Computed values

Calculations on hexagonal GaGeK (P6_3/mmc, hexagonal) with DFT (r2SCAN) yield a volume of 27.9 Å3/atom. With RPBE, we obtain for the (010) surface of Y2FeC4 (Ibam) a RPBE ΔE_ads(*O) of -0.182 eV. With DFT (r2SCAN), we obtain for the (21-30) surface of CuAuSn (P63/mmc) (remark: perhaps lowered by a distortion) a γ_surf of 0.10 J m⁻². With the study of a defect (r2SCAN+rVV10, along one configuration coordinate), we obtain for Cd-site Ag in cubic ordered Hg0.25Cd0.75S (P-43m, cubic) a defect luminescence FWHM at 300 K of 0.27 eV and a total Huang-Rhys (HR) factor of the defect centre of 7.6. Calculations on orthorhombic AlN2Zr4 (Cmcm, orthorhombic) with r2SCAN+rVV10 yield a volume of 15.7 Å3/atom. With DFT (r2SCAN), we obtain for monoclinic Cu2Mn3O8 (C2/m, monoclinic) a computed min. direct gap of 0.78 eV. With r2SCAN+rVV10, we obtain for the (210) surface of cubic MgSr (Pm-3m, cubic) a work function φ of 2.87 eV. With DFT (r2SCAN), we obtain for the (1-10) surface of triclinic Ca16Ge15O48Ti (P-1, triclinic) a γ_surf of 1.35 J m⁻². With DFT (r2SCAN), we obtain for triclinic Ge3Y2 (P-1, triclinic) a volume of 21.6 Å3/atom. With DFT (r2SCAN), we obtain for the (001) surface of tetragonal Fe3GeNi12 (P4/mmm, tetragonal) (remark: on the Ni side of (001), with the saddle 0.03 eV below the gas) an activation barrier Ea for dissociative adsorption of H2O(g) calculated with the r2SCAN functional of 0.00 eV. With DFT (r2SCAN), we obtain for HfMn6Sn6 (P6/mmm) a volume of 18.7 Å3/atom. Calculations on rhombohedral Na3ScF6 (sodium hexafluoroscandate) (R3, rhombohedral) with DFT (r2SCAN) yield a total magnetic moment per atom of 0.00 μ_B/atom. With DFT (r2SCAN), we obtain for the (001) surface of monoclinic S3Sc4Se2 (C2/m, monoclinic) a work function φ of 4.34 eV. With r2SCAN+rVV10, we obtain for monoclinic AgCr3O8 (C2/m, monoclinic) a mass density of 4.20 g/cc, an energy relative to competing phases of -5 meV/atom and a cohesion energy of 4.86 eV per atom. With r2SCAN+rVV10, we obtain for Sr3InP3 (Pnma) a ΔEf of -1.17 eV per atom. Calculations on orthorhombic CuSi4Ti2 (Cmcm, orthorhombic) with DFT-PBEsol yield a shear modulus G of 109 GPa and a Young's modulus of 262 GPa.